Calculated properties

With DFT-r2SCAN, we obtain for GaAlZn3CdNa2S8 (space group P1) a harmonic mean of the directional hole effective masses of 0.689 m0, a Hill shear modulus of 20.60 GPa, a Hill Young's modulus EH of 55.31 GPa, a VRH Poisson's ratio of 0.343 and a speed of sound (longitudinal, polycrystalline) of 5.078 km s⁻¹.

Calculations on TaK2FrO4 (space group I-42m) with DFT-r2SCAN yield a harmonic mean of the directional hole effective masses of 2.785 m0.

Calculations on Al4NP3 (space group P-4m2) with DFT-r2SCAN yield a harmonic mean of the directional hole effective masses of 0.399 m0.

With optB88-vdW, we obtain for B4P2AsSb (space group P-4m2) a harmonic mean of the directional hole effective masses of 0.260 m0.

With DFT-PBEsol, we obtain for BiSbO3 (space group Pna21) a harmonic mean of the directional hole effective masses of 0.975 m0, a Hill shear modulus of 22.61 GPa, a Hill Young's modulus EH of 53.11 GPa, a maximum zone-centre vibrational frequency of the computational cell of 634.6 cm-1, an excess enthalpy over a mechanical mixture of Pccn Bi2O3 and Pccn Sb2O3 of -10.34 meV/atom and a VRH Poisson's ratio of 0.174.

With DFT-PBEsol, we obtain for AlInSc2N4 (space group P2/m) (remark: doubtful) a harmonic mean of the directional hole effective masses of 0.841 m0.

With GLLB-SC, we obtain for TiGe3C4 (space group P3m1) a harmonic mean of the directional hole effective masses of 0.516 m0.

Calculations on ScInZn2Rh2O8 (space group C2/m) with AM05 yield a harmonic mean of the directional hole effective masses of 1.766 m0.

With TASK, we obtain for VZnAgS4 (space group I-4) a harmonic mean of the directional hole effective masses of 1.041 m0.

Calculations on Mg2SnPbS2Se2 (space group Cm) with DFT-r2SCAN yield a harmonic mean of the directional hole effective masses of 0.543 m0, a maximum zone-centre vibrational frequency of the computational cell of 304.7 cm-1 and an excess enthalpy over a mechanical mixture of C2/m MgPbSSe and C2/m MgSnSSe of 0.810 meV/atom.

Calculations on SrSnP2O8 (space group P-3) with vdW-DF3-opt1 yield a harmonic mean of the directional hole effective masses of 1.953 m0.

With TASK, we obtain for CsNa2CuO2 (space group I4/mmm) (remark: doubtful) a harmonic mean of the directional hole effective masses of 3.587 m0.